## RbLiRhF6 [P312], (11-20) surface plane, slab thickness = 7.9 Å
r2SCAN results
maximum atom-resolved spin moment: 0.617 μB

## Cs4CrS4 [I-42m]
vdW-DF2 results
maximum atom-resolved spin moment: 1.788 μB

## NdAsO4 [I41/a]
HSE06 results
maximum atom-resolved spin moment: 2.910 μB

## UB2O6, neutral V_O center (next to 1 U) in a sheet, 27-site supercell
r2SCAN results
maximum atom-resolved spin moment: 1.782 μB

## AgCoF4 [P2/m]
r2SCAN results
maximum atom-resolved spin moment: 3.124 μB

## SrPbSe2 [P4/mmm], Bi_Pb center, 1 in every 8 substituted
sX-LDA results
maximum atom-resolved spin moment: 0.350 μB

## Lu2MnSe4 [I41/amd]
vdW-DF results
maximum atom-resolved spin moment: 4.360 μB

## La3IrO7 [Cmcm]
HISS results
maximum atom-resolved spin moment: 1.125 μB